DFT results

Sn2CGe (space group P-4m2) by MACE-MPA-0 (machine-learned potential) (remark: without LO-TO splitting) => highest optical phonon frequency at Γ 428 1/cm
lithium niobite (space group P63/mmc), +1% equibiaxial strain in (11-20) by GGA-PBEsol => E(ε) − E(0) 1.764 meV per atom, average of the two in-plane principal stresses (tension taken as positive) 3.473 GPa
Cs2MoNaF6 (space group Fm-3m) by r²SCAN => lowest ω_opt(Γ) (< 0 if imaginary) 75.57 1/cm
indium sulphide, atomically thin sheet by TPSS => CBM depth below vacuum 3.96 eV
TiGeO4 (space group P-4m2) by GGA-PBEsol => calculated bandgap energy 1.73 eV
La2MnFeSi2 (space group P-4m2) by SevenNet-l3i5 (machine-learned potential) (remark: without LO-TO splitting) => highest optical phonon frequency at Γ 361 1/cm
ZrTiN2I2 (space group Pmm2), -0.8% uniaxial strain along [100] by PBE+D3(BJ) => d_max from I to its first coordination shell 3.146 Å, mean transverse strain ε_trans 0.205 %
aluminium nitride (space group Fm-3m) by GGA-PBEsol => polycrystalline Poisson's ratio ν (Hill average) 0.164, longitudinal acoustic velocity (polycrystalline average) 11.75 km s⁻¹, polycrystalline transverse sound velocity 7.452 km s⁻¹, Θ_D (elastic) 1206 K [observed: AlN (P63mc): Poisson's ratio 0.25 (ceramic, hot-pressed), longitudinal speed of sound 10.73 km/s (ceramic, sample density 3.254 g/cm3), Debye temperature 1000 K (calorimetric, Debye fit to Cp over wide temperature range); AlN (wurtzite, P63mc): transverse speed of sound 6333 m/s]